Simulation summary

CdZnSeTe [No. 156], point defect v_Te⁰, 36 atoms per supercell, pure elements as reference by PBEsol → defect formation energy 3.0 eV
tellurium, slab cut parallel to the (100) plane, ca. 11 Å thick, outermost tellurium exchanged for sulfur by PBEsol → N(E) within ~0.2 eV of EF 0.587 states/eV per atom
titanium aluminide [No. 187], point defect Pb_Al, 1-in-18 replacement by PBE → substitution energy 0.9 eV
Mg₂HgZn₂Te₅ [No. 160] by PBE → electron effective mass m* 0.07 mₑ
GaAl4As3Sb2 [Cm], neutral Al vacancy (next to 2 As and 2 Sb), 30-atom cell by r2SCAN → average displacement of first-nearest-neighbor atoms away from the defect site -0.252 angstrom, largest displacement of a host atom 0.445 angstrom
CoAl₆(001) [No. 71], film thickness 9.8 Å by LDA → N(E) within ~0.2 eV of EF 0.316 states/eV per atom
disilver trioxide [No. 43] by HSE06@PBE → theoretical maximum bandgap in the neighbourhood of the Fermi energy 1.839 eV, theoretical gap between the highest occupied and lowest unoccupied levels 1.839 eV
In₃GaTe₂SeS, ultrathin sheet by HSE06 (remark: doubtful: it includes the strain energy of another functional's geometry) → mixing enthalpy ΔH_mix with respect to In₄Te₂SeS and Ga₄Te₂SeS in the same 2D structure 6.758 meV/atom
MgTe [P63mc], (10-10) surface, 12.0 Å film by PBE → CBM depth below vacuum 3.7 eV
MgZn₂S₃(010) [No. 8], film thickness 5.7 Å by optB88-vdW → E_surf 0.8 J/m^2
Si₅CGe₄ [No. 160], point defect Al_Si (site 2 of 5), 1-in-15 replacement by PBEsol → substitution energy 0.5 eV
TaVN(100) [No. 129], film thickness 6.1 Å by PBEsol → E_surf 3.3 J/m^2
beta-silicon nitride(0001) [No. 176], film thickness 7.3 Å by HSE06@PBE → theoretical VBM–CBM gap 3.3 eV [measured: bulk Si3N4 (amorphous): band gap = 5.0 eV (approximate value)]
MgCdZn₂S₄ [No. 160], point defect Ga_Zn (site 2 of 2), 1-in-8 replacement by PBE+D3(BJ) (remark: doubtful: it includes the strain energy of another functional's geometry) → substitution energy 1.3 eV
ordered In₀.₅Ga₀.₅Se [No. 164], ultrathin sheet, layer count 2 by HSE06@PBE → valence band maximum below the vacuum level 5.9 eV
corundum-type rhodium sesquioxide, point defect v_O⁰, in the rhodium-rich limit, using a cell of 40 atoms by PBEsol → defect formation energy 1.7 eV
Ge2CO2 [I-4m2], neutral Ge vacancy, 25-atom cell, from the pure elements by PBE+D3(BJ) → defect formation energy 8.0 eV
RhSn [P213], (001) surface, 10.3 Å film by PBEsol → N(E) within ~0.2 eV of EF 0.538 states/eV per atom
magnesium germanium nitride [No. 156], point defect Sb_Ge, ε_biaxial = -0.5%, strain plane (0001) in the ordered-cell basis, doping level 1/9 by PBE → cell length a 3.228 angstrom, c-axis length 5.464 angstrom, average distance from the dopant site to its nearest neighbor 1.944 angstrom, relative change in volume per atom 0.776 %
indium monosulfide [No. 194], ultrathin sheet, layer count 4 by HSE06 → valence band maximum below the vacuum level 6.4 eV
hcp Pd [P63/mmc], (10-10) surface, 11.8 Å film by PBEsol → theoretical VBM–CBM gap 0.0 eV [measured: bulk Pd (Fm-3m): band gap = 0 eV (a metal, no gap)]
vanadium diselenide, ultrathin sheet by r2SCAN → N(E) within ~0.4 eV of EF 0.472 states/eV per atom
FeIr3 [Pm-3m] by PBEsol (remark: doubtful) → cell length a 3.745 angstrom, ρ 20.00 g/cm³, mean distance to the closest neighbouring atom 2.648 angstrom, smallest interatomic separation 2.648 angstrom [measured: a = 3.792 Å (chengdeite), density = 19.3 g/cm³ (chengdeite, X-ray density)]
MgZnSn₂O₆ [No. 146], point defect v_Sn⁰ (site 1 of 2), 40 atoms per supercell, pure elements as reference by MACE-MPA-0+D3(BJ) (machine-learned potential) → defect formation energy 9.9 eV